Crystal	Space group	Case	Functional	Remark	Shortest distance from Al to the nearest Al [Å]	Shortest distance from Al to the nearest Ni [Å]	Shortest distance from Ni to the nearest Ni [Å]
intermetallic Ni₃Al	No. 221	Ni lattice sites left vacant at random, 16% Ni-site defects, equivalent to 12.0 in every 100 lattice sites, spins initialized ferromagnetically	DFT (PBEsol)	a cell changed shape, which a film might not allow	2.80	2.28	2.33